First-principles data

[DFT (r2SCAN)] non-crystalline In–Ga–Zn oxide with [In]:[Ga]:[Zn] = 4:1:1, In atom (bonded to 5 O at 2.10 to 2.34 Å), defect-free, quenched sample 5 (remark: such values missed their lab check, which had only other elements; a learned potential made the glass): ¹¹⁵In nuclear quadrupole coupling constant (C_Q) = 192 MHz, quadrupole asymmetry parameter η = 0.82
[optB86b-vdW on r2SCAN geometries] ZrC [Fm-3m], solute Sb atoms, rich limits set by the pure elements or spontaneous vacancies, ignoring other compounds (remark: not checked against measurements): equilibrium Ea for interstitial diffusion from the ground-state site, Zr-rich = 8.85 eV, equilibrium Ea for interstitial diffusion from the ground-state site, C-rich = 8.15 eV
[DFT (r2SCAN)] 4H-SiC, C_{i}–Mg_{Si} complex, 4H polytype, charge +1, Cs symmetry, local vibrational mode: the 7th highest of 8, mostly of atoms other than the defect's C and Mg, in a phonon gap (remark: its lab check passed, but had no case like this): mode frequency (harmonic) = 645 cm^-1, vibrational frequency in the harmonic approximation with the defect's C labelled as ¹³C rather than ¹²C = 645 cm^-1, ω_harm (one ¹²C → ¹³C, 2.11 Å from defect Mg) = 644 cm^-1
[PBEsol on r2SCAN+rVV10 geometries] LaNiO3(001)/Pca2_1-Hf0.5Zr0.5O2(001)/LaNiO3(001) heterostructure in short circuit with LaO electrode termination at both interfaces, 8 cation planes thick, ordered alloy, cubic perovskite LaNiO3 strained to fit the film, abrupt single-domain model, polarization counted from cubic fluorite (remark: not checked against measurements; the electrode is strained by up to 6.2%; an electrode reconstructed): internal electric field along the film normal (positive along the polarization) = -2.0 MV/cm
[ωB97X-D3(BJ)] transition state of the gas-phase insertion Ru(CH3)Cp(CO)2 + SiF2 → Ru(SiF2CH3)Cp(CO)2, singlet path, step 1 of 2: d(Ru–C) for the bond broken by the reaction = 2.19 Å, Mayer bond order (MBO) of the Ru–C bond cleaved during the reaction = 0.82, Ru–Si separation for the bond created by the reaction = 2.56 Å, Mayer bond order of the new Ru–Si bond made by the reaction = 0.62, Si–C separation for the bond created by the reaction = 2.59 Å, Mayer bond order of the new Si–C bond made by the reaction = 0.19
[DFT (r2SCAN)] non-crystalline In–Ga–Zn oxide with [In]:[Ga]:[Zn] = 3:2:1, 24 Ga atoms, defect-free, quenched sample 6 (remark: not checked against measurements; a learned potential made the glass): initial-state contribution to the gallium 1s binding-energy shift, averaged over the 18 atoms bonded to 4 O and referenced to the average of all gallium atoms = 0.03 eV, initial-state contribution to the gallium 1s binding-energy shift, averaged over the 5 atoms bonded to 5 O and referenced to the average of all gallium atoms = -0.05 eV
[DFT (r2SCAN)] amorphous In-Zn oxide (In:Zn = 1:3), In atom (bonded to 4 O; to 5 O without the defect; 2.48 Å from the defect) at an O vacancy (charge +2; the missing O was bonded to 1 In and 3 Zn; nearest metals Zn at 2.3 Å, Zn at 2.3 Å, Zn at 2.5 Å, In at 2.5 Å and Zn at 3.1 Å) (remark: such values missed their lab check, which had only other elements; a learned potential made the glass; includes a lasting rearrangement of the glass): ¹¹⁵In nuclear quadrupole coupling constant (C_Q) = 442 MHz, quadrupole asymmetry parameter η = 0.67
[RPBE] isolated Au adatom on Mg(0001) at an A step (square microfacet) (remark: the same calculation in r2SCAN+rVV10 missed its lab check on metal adatoms; the adatom is metastable, as it's lower once it enters or rearranges the surface): E_ads(step foot) relative to the gas-phase atom (negative = exothermic) = -3.569 eV
[transition-state theory on rev-vdW-DF2//r2SCAN+rVV10] GaN (000-1) face covered with adsorbed hydrogen, reaction InCH3(g) + H* → InH(CH3)* (insertion in a surface bond) at a surface N atom, H on three top atoms in four, 1.05 nm² cell (remark: not checked against measurements): log10 of the number of barrier crossings per second per free site from the gas at 1 Torr, 700 °C = 0.2, log10 of the number of barrier crossings per second per free site from the gas at 1 Torr, 900 °C = 0.7, log10 of the number of barrier crossings per second per free site from the gas at 1 Torr, 1100 °C = 1.0, log10 k (s⁻¹) for barrier crossing from the adsorbed state, 700 °C = 6.0, log10 k (s⁻¹) for barrier crossing from the adsorbed state, 900 °C = 7.3, log10 k (s⁻¹) for barrier crossing from the adsorbed state, 1100 °C = 8.2
[hybrid DFT (HSE06)] α-quartz SiO2, Va_{Si}–Hf_{Si} complex, in its lowest form at each charge (remark: depends on the cell's size; not checked against measurements): defect relaxation volume for q = 0 = 2.1 Å3, slope of the defect formation energy versus biaxial strain in the (001) plane (tensile positive) for charge state 0 = -57 meV/%, strain derivative of the defect formation energy for uniaxial stress along [100] (tensile strain positive), charge state 0, minimum over defect orientations = -58 meV/%, dE_f/dε for uniaxial stress ∥ [100] (ε > 0 in tension, q = 0, max. over orientations) = -10 meV/%
[LDA on r2SCAN+rVV10 geometries] wurtzite AlN(0001) capacitor with Ru(0001) electrodes under short-circuit boundary conditions, 8 cation planes thick, hcp Ru strained to fit the film, abrupt single-domain model, with 2/3 N added for each outermost cation at its top interface, polarized toward the top interface (remark: not checked against measurements; includes any change in the interface's reconstruction): ΔE vs. the stoichiometric interface (ref. N2, 0 K, uncorrected) = -1.31 eV per N added
[r2SCAN on HSE06 geometries] 2H-AlN, Y_{Al}–Mg_{Al} complex, charge 0, spin 1/2, about Cs symmetry, nucleus: Al with 4 N at 1.87 to 1.90 Å, 4.52 Å from the atom with the most spin, mean of 2 alike (remark: the sign means little, as η is near 1): ²⁷Al CQ = -2.09 MHz
[rev-vdW-DF2] CH3O adsorbed on Mo(110) precovered with 1.7 C6H6 per nm², 1.75 nm² cell: shortest O–Mo bond length between adsorbate and surface = 2.13 Å, adsorbate C–H bond length = 1.10 Å, adsorbate C–O bond length = 1.44 Å
[ωB97M-V//ωB97X-D3(BJ)] gas-phase dissociative electron attachment e⁻ + MgPhCl → MgCl + Ph⁻ (remark: not checked against measurements): thermochemical reaction threshold ΔE(0 K) = 2.05 eV
[RPBE-D3//r2SCAN+rVV10] Hf(NMe2)4 adsorbed on bare NiO(100), coverage 0.73 per nm², intact (remark: not checked against measurements; no Hubbard U): adsorption energy, defined as E(adsorbate/surface) − E(surface) − E(free adsorbate) = -3.11 eV
[DFT (r2SCAN)] Al_Zn-doped MgZnO2 (Pmc21) at 6.25% site fraction, 1.3×10²¹ Al/cm³, ordered alloy, periodic array of neutral dopants, at the undoped r2SCAN lattice, no spin-orbit coupling (remark: the same calculation in HSE06 missed its lab check): calculated host band gap change from the same number of free electrons alone (jellium countercharge, no dopant atoms) = -0.030 eV, shift of the absorption edge to higher energy in the dopant-free host with the same number of extra electrons in jellium = 1.085 eV, optical mass of the pristine host at the same free-electron density with compensating jellium = 0.505 mₑ, Drude plasma frequency of the pristine host with the same electron concentration and a uniform compensating background = 1.90 eV
[r2SCAN+rVV10] amorphous InGaZnO4 surface carrying 6.9 × 10¹⁴ OH/cm², band of the bend of OH bonded to two Zn (one mode per cell) at the reacting site after the step O-H* + WF6 → O-WF5* + HF, 1.2 nm² cell (remark: such values missed their lab check in r2SCAN+rVV10; one small patch, and a learned potential made the glass; the product may have lower forms): harmonic normal-mode frequency = 893 cm^-1, harmonic vibrational frequency upon H-to-D isotopic substitution = 670 cm^-1
[r2SCAN+rVV10 with HSE06 band edges] ordered Ga0.5Al0.5Sb [P-4m2], C_{Sb} center, an ordered alloy (remark: this method missed its lab check): q_max (stable charge states) = 0.00 e, lowest value of q among the stable charge states = -1 e
[ωB97X-D3(BJ)] exchange reaction NbBr5(g) + BCl3(g) → NbBr4Cl(g) + BBrCl2(g): entropy of the singlet transition state for step 1 of 2 relative to the separated reactants at 298 K and 1 bar = -172.3 J/(mol K), ΔZPVE (TS minus isolated reactants, singlet PES, step 1 of 2) = 0.8 kJ/mol
[DFT (r2SCAN)] Be on W's site in amorphous Ni55W45, mean over sites (remark: a learned potential made the glass): Be magmom = 0 μ_B, nearest-neighbor distance of Be = 2.27 Å
[RPBE] 5-atom gold cluster supported on clean CoSi2(111) with Si-Co-Si trilayer termination, lowest form found, unreacted with the surface (remark: the same calculation in r2SCAN+rVV10 missed its lab check; a larger cell may hold a lower, longer shape): energy per atom to break the cluster up completely into isolated adatoms on the surface = -0.28 eV, energy to remove one atom from the cluster as an isolated adatom = -0.29 eV, excess energy per atom relative to the bulk metal = -0.18 eV, cohesive energy per atom of the adsorbed cluster, including its bonding to the surface, vs. free atoms (positive = bound) = 2.63 eV, energy required to break up into separate 3- and 2-atom clusters on the surface = 0.02 eV
[DD-r2SCAN] MgO [Fm-3m], Rh on Mg's site, in its lowest form at each charge (remark: the supercell may bias an open shell's anisotropy; not checked against measurements): dE_f/dε_∥ ((001) biaxial strain, tension positive, charge state -1, EF = E_VBM) = -146 meV/%, strain sensitivity of the charged-state formation energy at the VBM, q = -1, uniaxial tensile stress along [110], signed per unit tensile strain = -69 meV/%
[rev-vdW-DF2] reaction Ru(cymene)(chd)* → Ru(cymene)* + chd* on Ru(0001) precovered with 5.7 CO per nm², 1.59 nm² cell, chd: 1,3-cyclohexadiene, cymene: p-cymene (remark: this method missed its lab check on clean surfaces' barriers; the barrier may be too high, as the path starts above the reactants' lowest state; the path may rise further; any barrier to entering the layer is left out; only an estimate, as no saddle converged): TS energy vs. gas-phase reactant = -0.51 eV
[r2SCAN+rVV10] BF3 on the hydroxylated (111) surface of cubic bixbyite In2O3, 3.4 bridging OH nm⁻², coverage 0.56 per nm², intact: Bader net charge on the adsorbed molecule or its fragments = -0.07 e, vacuum level shift upon adsorption = 0.56 eV
[optB86b-vdW on r2SCAN geometries] WSi2 [I4/mmm], Be_{W} center (remark: not checked against measurements; may not be converged with the cell's size): defect formation energy of dissolved Be, chemical potentials fixed by bulk Be and bulk W = 3.42 eV
[ωB97X-D3(BJ)] entrance-channel complex of the gas-phase Ti(CH3)Cl3 + Cl → Ti(CH2)Cl3 + HCl abstraction, doublet: ΔS with respect to the free reactants at 298 K and 1 bar = -106.0 J/(mol K), d(Ti–Cl) of the additional bond between the reactants = 2.37 Å, order of the additional titanium-chlorine bond between the two reacting species from Mayer analysis = 0.64, interatomic distance of the additional Cl···Cl contact between the reactants = 2.52 Å, Mayer bond order for the extra Cl-Cl bond linking the two reactants = 0.47, Hirshfeld group charge Q of the atoms originating from the first reactant = 0.02 e
[ωB97M-V//ωB97X-D3(BJ)] the gas-phase dissociative electron attachment e⁻ + TiCl4(thf) → TiCl3(thf)⁻ + Cl, thf: tetrahydrofuran (remark: not checked against measurements; far from the other functionals): thermochemical reaction threshold ΔE(0 K) = 1.40 eV
[hybrid DFT (HSE06)] H interstitial close to the Ge(001)/GeO2 interface, 1.9 Å into the amorphous GeO2 from interface 2, bonded to 1 O at charge +1, bonded to 1 Ge at charge -1 (remark: one site in one model; one charge is only metastable; its rebonding leaves an atom further out short of a bond; this method missed its lab check): ε(+1/-1) − E_VBM, Ge = 0.82 eV, energy from the +1/-1 defect level up to the conduction band minimum of germanium = -0.16 eV, Et − Ev (+1/-1), a-GeO2 = 4.05 eV, thermodynamic transition level (+1/-1), energy below the conduction band minimum of amorphous GeO2 = 1.14 eV
[ωB97M-V/SMD//B3LYP-D4] splitting of the Si–Si bond of the SiGe model cluster SiF3-Si(SiH3)2GeH3 on reaction with the F⁻ anion under aqueous conditions, 3 further explicit waters, etchant at 1 mol/L, an alternative to the lowest path found, associative path (remark: this method missed its lab check; rough, as a constrained structure stands in for a saddle): Gibbs free energy barrier at 25 °C (largest rise from the reactants or any preceding minimum) = 45.8 kJ/mol
[r2SCAN ΔSCF] β-Ga2O3, Sn_{Ga}–Ca_{Ga} complex, charge 0, on the Ga site with 6 O at 1.94 to 2.07 Å, atom: Sn with 6 O at 2.02 to 2.12 Å, part of the defect (remark: such values missed their lab check, which had only other elements): Sn 3d BE shift referenced to the tin-on-gallium defect with charge +1 = -0.42 eV, initial-state term of ΔEB(Sn 3d) (reference: Sn on the Ga site, defect charge +1) = -0.42 eV, Sn 3d XPS shift due to final-state effects (referenced to tin substituting for gallium in the +1 charge state) = 0.00 eV
[DFT (r2SCAN)] Ta2C [P-3m1], N_{i} diffusion (remark: not checked against measurements): diffusion barrier in the (001) plane without zero-point correction = 2.52 eV, migration energy Em within the (001) plane including zero-point energy = 2.52 eV
[ωB97M-V/SMD//B3LYP-D4] aqueous cleavage of the Si-O bond of Si(CH=CH2)(CH3)2-OSiH3 (a cluster model of a silylated oxide or low-k film) by acid hydrolysis with H3O⁺, 3 further explicit waters, etchant at 1 mol/L, direct path with no adduct (remark: this method missed its lab check; probably too high, as the hydronium must stay beside the bond): relative electronic energy of the pre-reactive complex (separated reactants set to zero) = -33.8 kJ/mol, electronic energy of the transition state relative to the separated reactants (Si-O forms, Si-O breaks and H transfer) = 40.5 kJ/mol, relative electronic energy of the product complex (separated reactants set to zero) = -17.7 kJ/mol